Simulation summary

Compound & Space group & Method & Remark & Energy of mixing from La8P4S3 and La8P4Se3 in the C2/m structure [meV/atom] \\
\hline
La₈P₄Se₂S & C2/m & rev-vdW-DF2 & doubtful: it includes the strain energy of another functional's geometry & 6.497 \\